DFT results

crystal, space group, system, lab value, theory, remark, WF [eV]
Ta3NbV, C2/m, "(100) surface, 13.2 Å film", -, HSE12s, -, 3.6
Sn5Te6, C2/m, "(110) surface, 12.4 Å film", -, r2SCAN+D3(BJ)-ATM, -, 4.7
Hf2TaC2N, P3m1, "(11-20) surface, 6.4 Å film", -, r²SCAN, -, 3.5
PtNi2Si3(11-20) slab, "R3m, no. 160", 3.7 Å thick film, -, HSE12, "doubtful: the cells may differ in a second way, such as a distortion that only some of them made, so their differences needn't come from the stated change", 5.0
rock salt yttrium monoselenide(001) slab, -, 5.7 Å thick film, -, r²SCAN, doubtful, 2.9
Te, Pm-3m, "(001) surface, 9.5 Å film", Te (P3121): work function 5 eV (photoelectric), LDA, doubtful, 4.7
TaNbMoP3(010) slab, "Cm, no. 8", 6.5 Å thick film, -, AM05, -, 4.0
Mg4Zn3, P63/m, "(0001) surface, 9.2 Å film", -, GGA-PBEsol, -, 3.9
Hf4TaN4(001) slab, "I4/m, no. 87", 9.1 Å thick film, -, r2SCAN+SOC, -, 3.0
BaPt2Zn2(100) slab, "I4/mmm, no. 139", 4.3 Å thick film, -, HSE06, -, 3.4
CuC2NH2Br, -, "point defect Te_{Br} in a sheet, x_Te = 25%", -, LDA, doubtful, 4.6
Ni3Bi2Te2(110) slab, "C2/m, no. 12", 11.3 Å thick film, -, r²SCAN, -, 4.4
HfTiNi2, -, "(11-20) thin film, film thickness ~8 Å, plane indexed on the ordered lattice", -, optPBE-vdW, -, 4.1
Sr2Pd2Zn3, C2/m, "(010) surface, 10.3 Å film", -, r2SCAN+D3(BJ)-ATM, -, 3.1
Fe4Al3, -, "(001) thin film, around 10 Å thick, {100} surface in the parent cubic setting, substitutional Ga on the outermost Al sites", -, LDA, -, 4.3
Ti3Pd4In2, P-3m1, "(10-10) surface, 7.7 Å film", -, LDA, -, 4.5
TiCoPtGa, -, "(100) thin film, with a thickness of about 10 Å", -, HISS, -, 4.4
Ti4CrGe3(101) slab, "I4/mcm, no. 140", 6.6 Å thick film, -, GGA-PBEsol, doubtful, 3.9
MgTiAu4(110) slab, "P4/mmm, no. 123", 4.8 Å thick film, -, r²SCAN, -, 4.5
Ba3Sr2Pd(100) slab, "Immm, no. 71", 8.7 Å thick film, -, MS-PBEl, -, 2.3
Au3Sn2Ge2(001) slab, "C2/m, no. 12", 6.2 Å thick film, -, GGA-PBEsol, -, 4.2
Hf6GaP2(10-10) slab, "P-62m, no. 189", 6.2 Å thick film, -, HISS, -, 3.9
ScPd7Ge2(100) slab, "I4/mmm, no. 139", 8.0 Å thick film, -, HSE06, -, 4.6
titanium monofluoride (TiF), -, two-dimensional structure, -, HISS, -, 3.8